Computed values

With harmonic transition-state theory on r2SCAN+rVV10//rev-vdW-DF2, we obtain for the surface reaction SiH2CH2CHCH2_ads → SiHCH2CHCH2_ads + H_ads on NiSi(010) terminated by both Ni and Si atoms (axis convention b < a < c) (remark: the same calculation in rev-vdW-DF2 missed its lab check on barriers) a base-10 logarithm of the forward reaction rate constant in s⁻¹ at 200 °C of 11.2, a base-10 logarithm of the forward reaction rate constant in s⁻¹ at 300 °C of 11.6, a base-10 logarithm of the forward reaction rate constant in s⁻¹ at 400 °C of 11.9 and a log10(k_rev/s⁻¹) at 300 °C, per site at unit coverages of 8.6.
Calculations on MoBr4* + Si* → MoBr3* + SiBr* on Mo(110) predosed to 10.7 Si per nm² (1.12 nm² of surface per periodic cell) with harmonic transition-state theory on optB88-vdW//rev-vdW-DF2 (remark: the same calculation in rev-vdW-DF2 missed its lab check on clean surfaces' barriers; an adsorbed state may be short-lived; may be too fast, as any rise to the separated fragments isn't counted) yield a log10 of the site-normalized forward rate constant in s⁻¹ at unit coverages, 200 °C of 8.3, a log10 of the site-normalized forward rate constant in s⁻¹ at unit coverages, 300 °C of 9.0 and a log10 of the site-normalized forward rate constant in s⁻¹ at unit coverages, 400 °C of 9.4.
With harmonic transition-state theory on rev-vdW-DF2, we obtain for the reaction Al(CH3)2Cl* → Al(CH3)2* + Cl* on Al/Ni-terminated NiAl(110) precovered with 3.0 Me-amd per nm² (1.64 nm² cell, Me-amd: N,N'-dimethylacetamidinate) (remark: this method missed its lab check on clean surfaces' barriers; may be too fast, as any rise to the separated fragments isn't counted) a base-10 logarithm of the forward reaction rate constant in s⁻¹ at 200 °C of -0.5, a base-10 logarithm of the forward reaction rate constant in s⁻¹ at 300 °C of 1.3, a base-10 logarithm of the forward reaction rate constant in s⁻¹ at 400 °C of 2.6 and a log10(reaction probability per collision from the gas) at 300 °C, site blocking by the layer ignored of -11.9.
With harmonic transition-state theory on rev-vdW-DF2, we obtain for the reaction Rh(cyclo[CCHCHCHCH])(cod)* → Rh(cod)* + cyclo[CCHCHCHCH]* on Rh(100) (cod: 1,5-cyclooctadiene) (remark: this method missed its lab check on barriers; an adsorbate's ring lies on the surface, and has nearly left its metal) a base-10 logarithm of the forward reaction rate constant in s⁻¹ at 200 °C of 5.7, a base-10 logarithm of the forward reaction rate constant in s⁻¹ at 300 °C of 7.0 and a base-10 logarithm of the forward reaction rate constant in s⁻¹ at 400 °C of 7.9.
Calculations on the surface reaction of adsorbed Zr(C2H5)I3 with adsorbed H, giving adsorbed ZrI3 and C2H6, on the Al-terminated (110) face of D0₂₃-type ZrAl3 with harmonic transition-state theory on r2SCAN+rVV10//rev-vdW-DF2 (remark: the same calculation in rev-vdW-DF2 missed its lab check on barriers) yield a log10 of the site-normalized forward rate constant in s⁻¹ at unit coverages, 200 °C of 5.1, a log10 of the site-normalized forward rate constant in s⁻¹ at unit coverages, 300 °C of 6.6, a log10 of the site-normalized forward rate constant in s⁻¹ at unit coverages, 400 °C of 7.6 and a log10(k_rev/s⁻¹) at 300 °C, per site at unit coverages of 6.0.
With harmonic transition-state theory on r2SCAN+rVV10//rev-vdW-DF2, we obtain for TiBr4* dissociation to TiBr3* + Br* over I-precovered (5.9 nm⁻²), Si-terminated C54-TiSi2(111) (1.36 nm² of surface per periodic cell) (remark: the same calculation in rev-vdW-DF2 missed its lab check on clean surfaces' barriers; the layer has a lower arrangement that the search missed; the layer rearranges into a higher form than its reference, and a lower one may exist; only an estimate, as no saddle converged; may be too fast, as any rise to the separated fragments isn't counted) a base-10 logarithm of the forward reaction rate constant in s⁻¹ at 200 °C of 9.0, a base-10 logarithm of the forward reaction rate constant in s⁻¹ at 300 °C of 9.6 and a base-10 logarithm of the forward reaction rate constant in s⁻¹ at 400 °C of 9.9.
Calculations on the reaction Ru(chd)* → Ru* + chd* on Ru(10-11) (chd: 1,3-cyclohexadiene) with harmonic transition-state theory on optB88-vdW//rev-vdW-DF2 (remark: the same calculation in rev-vdW-DF2 missed its lab check on barriers; an adsorbate's ring lies on the surface, and has nearly left its metal; DFT didn't follow the whole path) yield a base-10 logarithm of the forward reaction rate constant in s⁻¹ at 200 °C of -0.3, a base-10 logarithm of the forward reaction rate constant in s⁻¹ at 300 °C of 2.0 and a base-10 logarithm of the forward reaction rate constant in s⁻¹ at 400 °C of 3.6.
With harmonic transition-state theory on rev-vdW-DF2, we obtain for the reaction Ir(MeCp)(chd)* + O* → Ir(cyclo[CH2CHCHCHCHCH])(MeCp)* + OH* on Ir(211) precovered with 7.7 O per nm² (1.82 nm² cell, chd: 1,3-cyclohexadiene) (remark: this method missed its lab check on clean surfaces' barriers; an adsorbate's ring lies on the surface, and has nearly left its metal; an adsorbed state may be short-lived; the barrier may be far too high, as the path may not begin at the reactant's lowest pose; may be too fast, as any rise to the separated fragments isn't counted) a log10 of the site-normalized forward rate constant in s⁻¹ at unit coverages, 200 °C of -2.2, a log10 of the site-normalized forward rate constant in s⁻¹ at unit coverages, 300 °C of 0.2 and a log10 of the site-normalized forward rate constant in s⁻¹ at unit coverages, 400 °C of 1.8.
With harmonic transition-state theory on RPBE//rev-vdW-DF2, we obtain for the reaction CO* → C* + O* on Ni-terminated δ-Ni2Si(100) (axes b < a < c) precovered with 5.7 CO per nm² (1.05 nm² of surface per periodic cell) a base-10 logarithm of the forward reaction rate constant in s⁻¹ at 200 °C of -15.0, a base-10 logarithm of the forward reaction rate constant in s⁻¹ at 300 °C of -10.4, a base-10 logarithm of the forward reaction rate constant in s⁻¹ at 400 °C of -7.1, a log10(k_rev/s⁻¹) at 300 °C, per site at unit coverages of 7.2 and a log10(reaction probability per collision from the gas) at 300 °C, site blocking by the layer ignored of -17.3.
Calculations on the reaction RuCp2* + H* → Ru(Cp)* + CpH* on Al-terminated RuAl(100) precovered with 16.1 H per nm² (1.61 nm² of surface per periodic cell) with harmonic transition-state theory on RPBE//rev-vdW-DF2 (remark: the layer rearranges into a higher form than its reference, and a lower one may exist; DFT didn't follow the whole path; may be too fast, as any rise to the separated fragments isn't counted) yield a log10 of the site-normalized forward rate constant in s⁻¹ at unit coverages, 200 °C of -5.8, a log10 of the site-normalized forward rate constant in s⁻¹ at unit coverages, 300 °C of -2.7 and a log10 of the site-normalized forward rate constant in s⁻¹ at unit coverages, 400 °C of -0.5.
Calculations on the reaction CoCp(CO)2* → CoCp(CO)* + CO* on Si-terminated CoSi2(111) precovered with 8.1 Cl per nm² (1.49 nm² of surface per periodic cell) with harmonic transition-state theory on rev-vdW-DF2 (remark: this method missed its lab check on clean surfaces' barriers; the surface itself rearranges; may be too fast, as any rise to the separated fragments isn't counted) yield a base-10 logarithm of the forward reaction rate constant in s⁻¹ at 200 °C of -2.8, a base-10 logarithm of the forward reaction rate constant in s⁻¹ at 300 °C of 0.0, a base-10 logarithm of the forward reaction rate constant in s⁻¹ at 400 °C of 2.0 and a log10(reaction probability per collision from the gas) at 300 °C, site blocking by the layer ignored of -13.0.
Calculations on the reaction TaF5* → TaF4* + F* on Al-terminated Al3Ta(110) precovered with 17.9 Ta per nm² (1.4 nm² cell) with harmonic transition-state theory on r2SCAN+rVV10//rev-vdW-DF2 (remark: the same calculation in rev-vdW-DF2 missed its lab check on clean surfaces' barriers; an adsorbed state may be short-lived; it may split as it lands; may be too fast, as any rise to the separated fragments isn't counted) yield a base-10 logarithm of the forward reaction rate constant in s⁻¹ at 200 °C of 10.2, a base-10 logarithm of the forward reaction rate constant in s⁻¹ at 300 °C of 10.6 and a base-10 logarithm of the forward reaction rate constant in s⁻¹ at 400 °C of 10.9.
With harmonic transition-state theory on optB88-vdW//rev-vdW-DF2, we obtain for (CH3)3CN(a) → CH3C(CH2)(CH3)N(a) + H(a) on Si-terminated t-MoSi2(112) predosed to a coverage of 7.3 N atoms/nm² (1.24 nm² of surface per periodic cell) (remark: the same calculation in rev-vdW-DF2 missed its lab check on clean surfaces' barriers; the surface itself rearranges; an adsorbed state may be short-lived; the layer has a lower arrangement that the search missed; may include a further rebuilding of the surface) a base-10 logarithm of the forward reaction rate constant in s⁻¹ at 200 °C of -5.3, a base-10 logarithm of the forward reaction rate constant in s⁻¹ at 300 °C of -2.1 and a base-10 logarithm of the forward reaction rate constant in s⁻¹ at 400 °C of 0.1.
Calculations on the reaction Al(CH3CH(CH2)CH3)2Cl* → Al(CH3CH(CH2)CH3)Cl* + CH3CH(CH2)CH3* on Al/Cu-terminated θ-CuAl2(101) with harmonic transition-state theory on r2SCAN+rVV10//rev-vdW-DF2 (remark: the same calculation in rev-vdW-DF2 missed its lab check on barriers) yield a base-10 logarithm of the forward reaction rate constant in s⁻¹ at 200 °C of 8.9, a base-10 logarithm of the forward reaction rate constant in s⁻¹ at 300 °C of 9.5, a base-10 logarithm of the forward reaction rate constant in s⁻¹ at 400 °C of 10.0, a log10(k_rev/s⁻¹) at 300 °C, per site at unit coverages of 8.4 and a log10 of the reactive sticking probability at 300 °C of 0.0.
Calculations on the reaction Hf(NH3)F3* → Hf(NH2)F3* + H* on Hf/N-terminated HfN(100) with harmonic transition-state theory on optB88-vdW//rev-vdW-DF2 (remark: the same calculation in rev-vdW-DF2 missed its lab check on barriers; the barrier may be too low, as DFT didn't follow the whole path) yield a base-10 logarithm of the forward reaction rate constant in s⁻¹ at 200 °C of 12.3, a base-10 logarithm of the forward reaction rate constant in s⁻¹ at 300 °C of 12.3, a base-10 logarithm of the forward reaction rate constant in s⁻¹ at 400 °C of 12.3 and a log10(k_rev/s⁻¹) at 300 °C, per site at unit coverages of -1.9.
With harmonic transition-state theory on r2SCAN+rVV10//rev-vdW-DF2, we obtain for dissociation of adsorbed Si(CH3)2(CHCH2) into adsorbed Si(CH3)(CHCH2) and CH3 on Al/Cu-terminated η2-CuAl(001) (axis setting b < c < a) (remark: the same calculation in rev-vdW-DF2 missed its lab check on barriers; the saddle has no imaginary mode on a rigid slab; the surface itself rearranges) a base-10 logarithm of the forward reaction rate constant in s⁻¹ at 200 °C of -0.2, a base-10 logarithm of the forward reaction rate constant in s⁻¹ at 300 °C of 2.1, a base-10 logarithm of the forward reaction rate constant in s⁻¹ at 400 °C of 3.8 and a log10(k_rev/s⁻¹) at 300 °C, per site at unit coverages of 3.5.
Calculations on the dissociation of adsorbed SiI4 into adsorbed SiI3 and adsorbed I on the Si-terminated (021) surface of ZrSi2 (c < a < b setting) with harmonic transition-state theory on r2SCAN+rVV10//rev-vdW-DF2 (remark: the same calculation in rev-vdW-DF2 missed its lab check on barriers; it probably has a faster way to split) yield a base-10 logarithm of the forward reaction rate constant in s⁻¹ at 200 °C of 10.8, a base-10 logarithm of the forward reaction rate constant in s⁻¹ at 300 °C of 11.1, a base-10 logarithm of the forward reaction rate constant in s⁻¹ at 400 °C of 11.4 and a log10(k_rev/s⁻¹) at 300 °C, per site at unit coverages of -1.3.
With harmonic transition-state theory on rev-vdW-DF2, we obtain for Co(CH2CHCH2)(CO)3* → Co(CH2CHCH2)(CO)2* + CO* on Cl-precovered (6.4 nm⁻²) Co/Si-terminated CoSi(100) (1.56 nm² of surface per periodic cell) (remark: this method missed its lab check on clean surfaces' barriers; the surface itself rearranges; the layer rearranges into a higher form than its reference, and a lower one may exist; the barrier may be too high, as the path starts above the reactants' lowest state; the saddle has no imaginary mode on a rigid slab; may be too fast, as any rise to the separated fragments isn't counted) a base-10 logarithm of the forward reaction rate constant in s⁻¹ at 200 °C of 2.0, a base-10 logarithm of the forward reaction rate constant in s⁻¹ at 300 °C of 4.0 and a base-10 logarithm of the forward reaction rate constant in s⁻¹ at 400 °C of 5.4.